First-principles data

substitutional S on the Al site at the Σ3 (111)[1-10] symmetric tilt grain boundary of CsCl-type NiAl, solute on the Al site 1.8 Å away from the interface plane, boundary area of 0.57 nm² per solute atom | DFT (r2SCAN) (remark: not checked against measurements) | solute segregation energy, referenced to a substitutional site in bulk NiAl (negative values favour segregation): -0.96 eV